Calculations on Rb<sub>5</sub>AuSe<sub>2</sub> in I4/mcm with r2SCAN yield an electronic dielectric permittivity ε<sub>el</sub> (r2SCAN meta-GGA) of 5.51.
Calculations on Al<sub>3</sub>O<sub>4</sub>(OH) in P-1 with r2SCAN yield an electronic dielectric permittivity ε<sub>el</sub> (r2SCAN meta-GGA) of 3.00.
With r2SCAN, we obtain for MgNiF<sub>6</sub> in R-3 an electronic dielectric permittivity ε<sub>el</sub> (r2SCAN meta-GGA) of 3.03.
Calculations on Bi4Si3O12 in I-43d with r2SCAN yield an electronic dielectric permittivity ε<sub>el</sub> (r2SCAN meta-GGA) of 3.93.